## cubic AlAs, Fe-on-Al substitution, net charge: -1, unpaired electrons: 4, free-carrier scattering omitted
r2SCAN + T-matrix and Boltzmann transport results
remark: this method missed its lab check on dopants that give free carriers; the defect's scattering is probably a little low; leaves out scattering by the defect's spin or reorientation
concentration of defects at which the phonon thermal conductivity at 300 K falls by 10%: 5.5e+18 per cm³
concentration of defects at which the phonon thermal conductivity at 300 K falls by 50%: 8.5e+19 per cm³

## rhombohedral ZnInGaO4 (space group R3m), Cr-on-In substitution, charge-neutral defect with 3 unpaired electrons, ordered configuration, averaged over crystal directions
HSE06 (partly with r2SCAN force constants) + T-matrix and Boltzmann transport results
remark: the same calculation in r2SCAN missed its lab check; leaves out scattering by the defect's spin or reorientation; the real, disordered material conducts heat much less well
concentration of defects at which the phonon thermal conductivity at 300 K falls by 10%: 1.9e+20 per cm³

## c-BP, Ti-on-B substitution, Ti relaxes away from the ideal site, net defect charge +1, phonon scattering by carriers not included
PBEsol (partly with r2SCAN force constants) + T-matrix and Boltzmann transport results
remark: the same calculation in r2SCAN missed its lab check on dopants that give free carriers; from a small supercell, whose images affect the defect strongly
concentration of defects at which the phonon thermal conductivity at 300 K falls by 10%: 1.3e+18 per cm³
concentration of defects at which the phonon thermal conductivity at 300 K falls by 50%: 2.6e+19 per cm³

## diamond cubic Si (space group Fd-3m), substitutional H, q = +1, H displaced from the lattice site on relaxation, similar to a vacancy–interstitial complex, without phonon–carrier scattering
PBEsol (partly with r2SCAN force constants) + T-matrix and Boltzmann transport results
remark: the same calculation in r2SCAN missed its lab check on dopants that give free carriers; from a small supercell, whose images affect the defect strongly; rough, as an atom is too loosely held to be harmonic; sensitive to a small gap between the defect's levels
concentration of defects at which the phonon thermal conductivity at 300 K falls by 10%: 5.7e+17 per cm³
concentration of defects at which the phonon thermal conductivity at 300 K falls by 50%: 1.6e+19 per cm³

## monoclinic Ga2O3, As-on-O substitution, 3-coordinated O site shared by two Ga tetrahedra, net charge -1, arsenic shifted off the lattice site, phonon–carrier scattering omitted, orientation-averaged
PBEsol (partly with r2SCAN force constants) + T-matrix and Boltzmann transport results
remark: the same calculation in r2SCAN missed its lab check on dopants that give free carriers; the defect's scattering is probably a little low
concentration of defects at which the phonon thermal conductivity at 300 K falls by 10%: 2.8e+19 per cm³
concentration of defects at which the phonon thermal conductivity at 300 K falls by 50%: 4.5e+20 per cm³

## 3C-SiC (space group F-43m), Cu-on-Si substitution, charge state 0, 3 unpaired spins
r2SCAN + T-matrix and Boltzmann transport results
remark: this method missed its lab check; leaves out scattering by the defect's spin or reorientation; may not be converged in the phonon mesh
concentration of defects at which the phonon thermal conductivity at 300 K falls by 10%: 3.4e+18 per cm³
concentration of defects at which the phonon thermal conductivity at 300 K falls by 50%: 8.4e+19 per cm³

## wurtzite AlN, Mn at an interstitial site, q = +1, without phonon-carrier scattering, orientational average
PBEsol (partly with r2SCAN force constants) + T-matrix and Boltzmann transport results
remark: the same calculation in r2SCAN missed its lab check on dopants that give free carriers; the defect's scattering is probably a little low
concentration of defects at which the phonon thermal conductivity at 300 K falls by 10%: 1e+19 per cm³
concentration of defects at which the phonon thermal conductivity at 300 K falls by 50%: 1.2e+20 per cm³

## corundum (Al2O3), S-on-O substitution, uncharged defects, mean over crystal directions
HSE06 (partly with r2SCAN force constants) + T-matrix and Boltzmann transport results
remark: the same calculation in r2SCAN missed its lab check
concentration of defects at which the phonon thermal conductivity at 300 K falls by 10%: 6.2e+19 per cm³

## zinc-blende GaAs, P-on-Ga substitution, electrically neutral
PBEsol (partly with r2SCAN force constants) + T-matrix and Boltzmann transport results
remark: the same calculation in r2SCAN missed its lab check; from a small supercell, whose images affect the defect strongly; the force constants are rough
concentration of defects at which the phonon thermal conductivity at 300 K falls by 10%: 2.4e+18 per cm³
concentration of defects at which the phonon thermal conductivity at 300 K falls by 50%: 5.9e+19 per cm³

## monoclinic HfO2, Mo-on-Hf substitution, q = +2, without phonon-carrier scattering, orientational average
PBEsol (partly with r2SCAN force constants) + T-matrix and Boltzmann transport results
remark: the same calculation in r2SCAN missed its lab check on dopants that give free carriers; the defect's scattering is probably a little low; the host's anharmonic force constants fit less well than usual
concentration of defects at which the phonon thermal conductivity at 300 K falls by 10%: 9.4e+19 per cm³

## zinc-blende GeSi (space group F-43m), Hf on Ge's site, ordered model, neutral, Hf relaxed off the site
r2SCAN + T-matrix and Boltzmann transport results
remark: this method missed its lab check; the real, disordered material conducts heat much less well
concentration of defects at which the phonon thermal conductivity at 300 K falls by 10%: 7.9e+17 per cm³
concentration of defects at which the phonon thermal conductivity at 300 K falls by 50%: 1.4e+19 per cm³

## monoclinic ZrO2 (space group P21/c), F-on-O substitution, defect of charge +1 on a 3-coordinated O site, orientation average, excluding phonon scattering by free carriers
HSE06 (partly with r2SCAN force constants) + T-matrix and Boltzmann transport results
remark: the same calculation in r2SCAN missed its lab check on dopants that give free carriers; the defect's scattering is probably a little low; the host's anharmonic force constants fit less well than usual
concentration of defects at which the phonon thermal conductivity at 300 K falls by 10%: 4.2e+20 per cm³

## bixbyite In2O3, Li at an interstitial site, +1 charge state, excluding phonon scattering by free carriers
HSE06 (partly with r2SCAN force constants) + T-matrix and Boltzmann transport results
remark: the same calculation in r2SCAN missed its lab check on dopants that give free carriers; the defect's scattering is probably a little low
concentration of defects at which the phonon thermal conductivity at 300 K falls by 10%: 1.9e+20 per cm³

## MgO (space group Fm-3m), interstitial H, charge +1, no free-carrier scattering
HSE06 (partly with r2SCAN force constants) + T-matrix and Boltzmann transport results
remark: the same calculation in r2SCAN missed its lab check on dopants that give free carriers; the defect's scattering is probably a little low
concentration of defects at which the phonon thermal conductivity at 300 K falls by 10%: 3.9e+19 per cm³
concentration of defects at which the phonon thermal conductivity at 300 K falls by 50%: 5.7e+20 per cm³

## cubic diamond (C), substitutional Cu, net charge: -1, unpaired electrons: 2, free-carrier scattering omitted
PBEsol (partly with r2SCAN force constants) + T-matrix and Boltzmann transport results
remark: the same calculation in r2SCAN missed its lab check on dopants that give free carriers; leaves out scattering by the defect's spin or reorientation; rough, as its spin state depends on the k-points
concentration of defects at which the phonon thermal conductivity at 300 K falls by 10%: 7.5e+17 per cm³
concentration of defects at which the phonon thermal conductivity at 300 K falls by 50%: 1.3e+19 per cm³

## wurtzite ZnO (space group P63mc), Ta-on-Zn substitution, q = +3, without phonon-carrier scattering, orientational average
PBEsol (partly with r2SCAN force constants) + T-matrix and Boltzmann transport results
remark: the same calculation in r2SCAN missed its lab check on dopants that give free carriers; the defect's scattering is probably a little low
concentration of defects at which the phonon thermal conductivity at 300 K falls by 10%: 4.2e+18 per cm³
concentration of defects at which the phonon thermal conductivity at 300 K falls by 50%: 6.3e+19 per cm³

## wurtzite BeO, Zn-on-Be substitution, uncharged defects, mean over crystal directions
PBEsol (partly with r2SCAN force constants) + T-matrix and Boltzmann transport results
remark: the same calculation in r2SCAN missed its lab check
concentration of defects at which the phonon thermal conductivity at 300 K falls by 10%: 6.8e+18 per cm³
concentration of defects at which the phonon thermal conductivity at 300 K falls by 50%: 9.2e+19 per cm³

## cubic GaP, H-on-P substitution, charge state 0, optimized geometry with off-center H, similar to an interstitial-vacancy complex
r2SCAN + T-matrix and Boltzmann transport results
remark: this method missed its lab check
concentration of defects at which the phonon thermal conductivity at 300 K falls by 10%: 1.6e+18 per cm³
concentration of defects at which the phonon thermal conductivity at 300 K falls by 50%: 2.6e+19 per cm³

## cubic BAs (space group F-43m), Sn on B's site, charge +1, no free-carrier scattering
r2SCAN + T-matrix and Boltzmann transport results
remark: this method missed its lab check on dopants that give free carriers
concentration of defects at which the phonon thermal conductivity at 300 K falls by 10%: 4.8e+17 per cm³
concentration of defects at which the phonon thermal conductivity at 300 K falls by 50%: 5.2e+18 per cm³

## tetragonal rutile SnO2, vanadium-on-Sn substitution, q = +1, without phonon-carrier scattering, orientational average
HSE06 (partly with r2SCAN force constants) + T-matrix and Boltzmann transport results
remark: the same calculation in r2SCAN missed its lab check on dopants that give free carriers; the defect's scattering is probably a little low; the change in the bonds probably reaches beyond the atoms calculated; rough, as an atom is too loosely held to be harmonic
concentration of defects at which the phonon thermal conductivity at 300 K falls by 10%: 3.2e+19 per cm³
concentration of defects at which the phonon thermal conductivity at 300 K falls by 50%: 4.5e+20 per cm³

## wurtzite InN, Sb-on-In substitution, q = +2, without phonon-carrier scattering, orientational average
r2SCAN + T-matrix and Boltzmann transport results
remark: this method missed its lab check on dopants that give free carriers; the defect's scattering is probably a little low
concentration of defects at which the phonon thermal conductivity at 300 K falls by 10%: 1.7e+19 per cm³
concentration of defects at which the phonon thermal conductivity at 300 K falls by 50%: 2.8e+20 per cm³

## zinc-blende AlP (space group F-43m), V_P, +3 charge state, excluding phonon scattering by free carriers
PBEsol (partly with r2SCAN force constants) + T-matrix and Boltzmann transport results
remark: the same calculation in r2SCAN missed its lab check on dopants that give free carriers; the defect's scattering is probably a little low; a lower structure may have been missed; this charge state may not be the stable one
concentration of defects at which the phonon thermal conductivity at 300 K falls by 10%: 3.6e+18 per cm³
concentration of defects at which the phonon thermal conductivity at 300 K falls by 50%: 5e+19 per cm³

## β-Si3N4, Be-on-Si substitution, q = -2, without phonon-carrier scattering, orientational average
r2SCAN + T-matrix and Boltzmann transport results
remark: this method missed its lab check on dopants that give free carriers; the defect's scattering is probably a little low; the change in the bonds probably reaches beyond the atoms calculated; this method makes the pure crystal's conductivity far too high; a defect's relative effect may be much too large
concentration of defects at which the phonon thermal conductivity at 300 K falls by 10%: 3.5e+19 per cm³
concentration of defects at which the phonon thermal conductivity at 300 K falls by 50%: 5.8e+20 per cm³

## cubic BN, Mg-on-B substitution, -1 charge state, excluding phonon scattering by free carriers
r2SCAN + T-matrix and Boltzmann transport results
remark: this method missed its lab check on dopants that give free carriers; the defect's scattering is probably a little low
concentration of defects at which the phonon thermal conductivity at 300 K falls by 10%: 4.1e+18 per cm³
concentration of defects at which the phonon thermal conductivity at 300 K falls by 50%: 8.4e+19 per cm³